formula & space group & case & functional & remark & result \\
\hline
α-Al2O3 & R-3c & Pd on Al's site, net spin 1 μB at charge -2 and 0 μB at charge -3 & DD-r²SCAN & - & mass-weighted structural difference ΔQ = (Σ m$_{i}$ ΔR_i²)^½ between charge states -2 and -3 5.76 amu^½ Å; max. atomic displacement, -2/-3 0.53 Å \\
(111) surface of cubic bixbyite Y$_{2}$O$_{3}$, initially clean, following adsorption of 3.1 HCl nm⁻² & - & in-plane supercell area: 1.94 nm2 & rev-vdW-DF2//r²SCAN+rVV10 & a rebuilt layer, which a real surface needn't reach & vacuum level offset between the modified and unmodified surfaces (modified minus unmodified), referenced to the bulk-like region of the slab 0.15 eV \\
gas-phase dissociation Ga(NEtMe)3 → Ga(NEtMe)2 + NEtMe & - & - & B2GP-PLYP-D3(BJ)//ωB97X-D3(BJ) & not checked against measurements & 0 K bond dissociation energy 3.19 eV \\
amorphous InZnO_x (In/Zn = 1/1) & - & O atom (bonded to 4 In; 3.31 Å from the defect) at interstitial H (charge -1; as a hydroxyl; nearest metals Zn at 2.5 Å, Zn at 2.6 Å, Zn at 2.7 Å, In at 2.8 Å and Zn at 3.0 Å) & LAK on r²SCAN geometries & such values missed their lab check; a learned potential made the glass; it may ionize in a larger cell; metals trap two of the electrons, and in HSE06 such forms are almost never as stable as charge +1; includes a lasting rearrangement of the glass & C_Q (e²qQ/h) of ¹⁷O 2.01 MHz \\